DFT results

DFT (PBE) run on PtCuAl₃ (P3m1, no. 156), neutral Cu-on-Al antisite defect (next to 3 Cu and 3 Pt), 30-atom cell finished: average nearest-neighbor outward relaxation at the defect site = 0.030 Å, maximum displacement of a host atom from its unrelaxed position = 0.082 Å
r2SCAN meta-GGA run on ordered Mg₀.₄Cd₀.₆Te (Cm, no. 8), neutral vacancy on the Te sublattice (site 3 of 5), 30-atom cell finished: average nearest-neighbor outward relaxation at the defect site = -0.266 Å, maximum displacement of a host atom from its unrelaxed position = 0.532 Å